Simulation summary

Task: estimate the PBEsol ΔSCF on r²SCAN geometries result for a Hf dopant on a Zr site paired with a Mg dopant on a Zr site in monoclinic ZrO2 (charge -2, atom: O with 2 Zr at 2.10 to 2.23 Å, 1 Hf at 2.17 Å and 1 Mg at 2.26 Å, 2.2 Å from the defect) (remark: such values missed their lab check).
Answer: oxygen 1s core-electron binding energy minus its value at the same site in the defect-free lattice -0.71 eV and ΔE_B(O 1s) relative to the perfect-crystal O site average -0.49 eV